Computed values

Q: What does r2SCAN give for MgZnO$_{2}$ in P4/mmm, no. 123?
A: The largest normal-mode wavenumber at the simulation cell's Brillouin-zone center is 565.6 cm^-1.

Task: estimate the PBEsol result for MgTi$_{2}$Rh in P4mm, no. 99 (pressure: 6 GPa).
Answer: cell volume per atom 15.4 Å³ per atom

Q: What does LDA give for AuAgCl$_{6}$ in P312, no. 149?
A: The second-order elastic constant C$_{44}$ is 13.58 GPa, the Hill-averaged Poisson ratio is 0.377, the polycrystalline longitudinal sound velocity is 3.573 km/s, the polycrystalline transverse sound velocity is 1.586 km/s and the Debye temperature from elastic constants is 191.7 K.

Task: estimate the PBEsol result for Ti$_{2}$PbO$_{2}$ in I4/mmm, no. 139.
Answer: density of states N(E) averaged over approximately E$_{F}$ ± 0.4 eV 0.758 states/eV per atom, spin polarization near E$_{F}$ 37.67 %, largest normal-mode wavenumber at the simulation cell's Brillouin-zone center 600.2 cm^-1 and maximum local spin moment 0.390 μB

Q: What does PET-OMAD-S (machine-learned potential) give for TaRhAu$_{2}$ in P4/mmm, no. 123 (remark: doubtful: it relaxed to a cell whose proportions differ from the given one's by over 8%)?
A: The bulk modulus B$_{0}$ is 219 GPa.

Q: What does PBEsol give for Heusler ScCu$_{2}$Ga in Fm$\bar{3}$m, no. 225?
A: The room-temperature resistivity is 17.5 micro-ohm cm.

Q: What does HSE06 give for AgNi2VS4 in P-42m (+2.4% uniaxial strain along [110])?
A: The total magnetic moment per atom is 0.25 μB/atom.

Task: estimate the r2SCAN+D3(BJ)-ATM+SOC result for InSb$_{3}$STe$_{5}$ in Pm, no. 6 (remark: doubtful: it includes the strain energy of another functional's geometry).
Answer: E$_{form}$ -0.22 eV atom⁻¹